{"formula": "a 5-layer stack of H-MoTe2 in AbA BcB AbA CaC AbA stacking", "case": "sites lettered from the bottom, anions in capitals", "xc": "r²SCAN+rVV10", "spacing between the facing atomic planes of layers 1 and 2 (from the bottom) [Å]": 3.568, "spacing between the facing atomic planes of layers 2 and 3 (from the bottom) [Å]": 3.560, "spacing between the facing atomic planes of layers 3 and 4 (from the bottom) [Å]": 3.560, "spacing between the facing atomic planes of layers 4 and 5 (from the bottom) [Å]": 3.570}
{"formula": "6-layer stack of BN in Ab Bc Ca Bc Ca Ab stacking", "case": "stacking notation starts at the bottom, capitals mark anions", "xc": "rev-vdW-DF2", "remark": "not checked against measurements", "spacing between the facing atomic planes of layers 1 and 2 (from the bottom) [Å]": 3.272, "spacing between the facing atomic planes of layers 2 and 3 (from the bottom) [Å]": 3.261, "spacing between the facing atomic planes of layers 3 and 4 (from the bottom) [Å]": 3.257, "spacing between the facing atomic planes of layers 4 and 5 (from the bottom) [Å]": 3.258, "spacing between the facing atomic planes of layers 5 and 6 (from the bottom) [Å]": 3.272}